Computed values

compound, symmetry, case, functional, remark, result
m-hafnium oxide, -, "Nᵢ–Ti(Hf) complex, μ_tot(q = +3) = 0 μB, μ_tot(q = +2) = 1 μB, q = +2 in a metastable atomic configuration", DD-r2SCAN, it has rearranged away from the named sites; the host also self-traps holes; such values missed their lab check, "vertical emission energy for radiative hole capture at charge state +2 2.43 eV; vertical excitation energy from the VBM to the defect level, initial charge state +3 4.65 eV"
alpha-quartz silica, P3₂21, "Oᵢ–Zr(Si) complex, spin state with total moment 1 μB for defect charge +1 and 0 μB for defect charge 0", HISS, it has rearranged away from the named sites; such values missed their lab check, "vertical PL energy, conduction band electron captured by the defect at q = +1 3.64 eV; E_abs for electron photoemission to the conduction band from q = 0 (vertical) 8.81 eV; vertical emission energy for radiative hole capture at charge state 0 0.17 eV; vertical excitation energy from the VBM to the defect level, initial charge state +1 5.33 eV"
tetragonal strontium titanate, I4/mcm, "Re(Ti), spin state with total moment 1 μB for defect charge +2 and 2 μB for defect charge +1", HSE06, depends on the cell's size; may include a distortion of the host itself; such energies were too low in their lab check, "vertical PL energy, conduction band electron captured by the defect at q = +2 0.11 eV; E_abs for electron photoemission to the conduction band from q = +1 (vertical) 1.96 eV; vertical emission energy for radiative hole capture at charge state +1 1.39 eV; vertical excitation energy from the VBM to the defect level, initial charge state +2 3.24 eV"
beta-gallium oxide, C2/m, "Os(Ga), on Ga bonded to 6 O at 2.00 Å on average, magnetization 3 μB per cell at charge +2 and 2 μB per cell at charge +1", HISS, such values missed their lab check, "vertical PL energy, conduction band electron captured by the defect at q = +2 2.09 eV; E_abs for electron photoemission to the conduction band from q = +1 (vertical) 4.00 eV"
silicon, -, "S(Si)–Pt(Si) complex, spin state with total moment 1 μB for defect charge +1 and 2 μB for defect charge 0", HISS, the spin is unsure; such values missed their lab check, "vertical PL energy, conduction band electron captured by the defect at q = +1 0.44 eV; E_abs for electron photoemission to the conduction band from q = 0 (vertical) 0.71 eV; vertical emission energy for radiative hole capture at charge state 0 0.71 eV; vertical excitation energy from the VBM to the defect level, initial charge state +1 0.98 eV"
rutile titanium dioxide, -, "Co(Ti), spin state with total moment 3 μB for defect charge +2 and 2 μB for defect charge +1", HSE06, the same atoms are lower as another defect; one charge is never the lowest (negative U); depends on the cell's size; such energies were too low in their lab check, "vertical PL energy, conduction band electron captured by the defect at q = +2 1.77 eV"
C, Fd-3m, "Li on C's site, net spin 2 μB at charge -1 and 1 μB at charge -2", r2SCAN, such energies were too low in their lab check, "vertical PL energy, conduction band electron captured by the defect at q = -1 1.35 eV; E_abs for electron photoemission to the conduction band from q = -2 (vertical) 1.67 eV; vertical emission energy for radiative hole capture at charge state -2 2.69 eV; vertical excitation energy from the VBM to the defect level, initial charge state -1 3.00 eV"
4H-silicon carbide, -, "vanadium at the Si position next to Cl at the C position, on the quasi-cubic site of C and the quasi-cubic site of Si, net spin 2 μB at charge +2 and 3 μB at charge +1", HSE06, the spin is unsure; such energies were too low in their lab check, "vertical PL energy, conduction band electron captured by the defect at q = +2 0.61 eV; E_abs for electron photoemission to the conduction band from q = +1 (vertical) 1.53 eV; vertical emission energy for radiative hole capture at charge state +1 1.61 eV; vertical excitation energy from the VBM to the defect level, initial charge state +2 2.53 eV"
α-quartz germanium dioxide, -, "Mg(Ge), μ_tot(q = +2) = 4 μB, μ_tot(q = +1) = 3 μB, q = +1 in a metastable atomic configuration", HISS, it has rearranged away from the named sites; the same atoms are lower as another defect; the spin is unsure; such values missed their lab check, "vertical PL energy, conduction band electron captured by the defect at q = +2 3.97 eV; E_abs for electron photoemission to the conduction band from q = +1 (vertical) 6.70 eV; vertical emission energy for radiative hole capture at charge state +1 0.22 eV; vertical excitation energy from the VBM to the defect level, initial charge state +2 2.94 eV"
magnesium oxide, -, "N(O), spin state with total moment 1 μB for defect charge +2 and 2 μB for defect charge +1", DD-r2SCAN, one charge is never the lowest (negative U); such values missed their lab check, "vertical PL energy, conduction band electron captured by the defect at q = +2 1.52 eV; vertical excitation energy from the VBM to the defect level, initial charge state +2 7.10 eV"
gallium arsenide, -, "Au(Ga), spin state with total moment 3 μB for defect charge +1 and 2 μB for defect charge 0", DD-r2SCAN, the spin is unsure; such values missed their lab check, "vertical PL energy, conduction band electron captured by the defect at q = +1 1.21 eV; vertical excitation energy from the VBM to the defect level, initial charge state +1 0.13 eV"
monoclinic zirconia, P2₁/c, "Nᵢ, μ_tot(q = 0) = 1 μB, μ_tot(q = -1) = 0 μB, q = 0 in a metastable atomic configuration", r2SCAN, one charge is never the lowest (negative U); such energies were too low in their lab check, "vertical PL energy, conduction band electron captured by the defect at q = 0 0.98 eV; E_abs for electron photoemission to the conduction band from q = -1 (vertical) 3.69 eV"
bromellite (beryllium oxide), -, "Li(Be), spin state with total moment 2 μB for defect charge +1 and 1 μB for defect charge 0", r2SCAN, one charge would lose its carrier to a band; depends on the cell's size; such energies were too low in their lab check, "vertical PL energy, conduction band electron captured by the defect at q = +1 8.34 eV; vertical excitation energy from the VBM to the defect level, initial charge state +1 0.22 eV"
zinc-blende SiGe, F-43m, "P on Ge's site next to a vacancy of Si, an ordered alloy, net spin 0 μB at charge +1 and 1 μB at charge 0", HISS, such values missed their lab check, "vertical PL energy, conduction band electron captured by the defect at q = +1 0.97 eV; E_abs for electron photoemission to the conduction band from q = 0 (vertical) 1.27 eV; vertical emission energy for radiative hole capture at charge state 0 0.08 eV; vertical excitation energy from the VBM to the defect level, initial charge state +1 0.38 eV"
zinc-blende InP, F-43m, "In on P's site, net spin 3 μB at charge +1 and 2 μB at charge 0", HISS, such values missed their lab check, "vertical PL energy, conduction band electron captured by the defect at q = +1 0.60 eV; E_abs for electron photoemission to the conduction band from q = 0 (vertical) 1.17 eV; vertical emission energy for radiative hole capture at charge state 0 0.56 eV; vertical excitation energy from the VBM to the defect level, initial charge state +1 1.13 eV"
zircon-type hafnium silicate, -, "B(Si), spin state with total moment 1 μB for defect charge 0 and 0 μB for defect charge -1", DD-r2SCAN, such values missed their lab check, "vertical PL energy, conduction band electron captured by the defect at q = 0 4.51 eV; E_abs for electron photoemission to the conduction band from q = -1 (vertical) 7.91 eV; vertical emission energy for radiative hole capture at charge state -1 0.68 eV; vertical excitation energy from the VBM to the defect level, initial charge state 0 4.07 eV"
HfZrO4, Pc, "N on O's site, on the O site with 2 Hf + 1 Zr neighbours at a mean 2.11 Å, net spin 1 μB at charge +2 and 0 μB at charge +1, in a metastable form at charge +1", r2SCAN, the host also self-traps holes; such energies were too low in their lab check, "vertical emission energy for radiative hole capture at charge state +1 0.20 eV; vertical excitation energy from the VBM to the defect level, initial charge state +2 2.52 eV"
cadmium telluride, -, "Ni(Cd), spin state with total moment 2 μB for defect charge 0 and 1 μB for defect charge -1", HSE06, such energies were too low in their lab check, "vertical PL energy, conduction band electron captured by the defect at q = 0 0.24 eV; E_abs for electron photoemission to the conduction band from q = -1 (vertical) 0.57 eV; vertical emission energy for radiative hole capture at charge state -1 0.94 eV; vertical excitation energy from the VBM to the defect level, initial charge state 0 1.27 eV"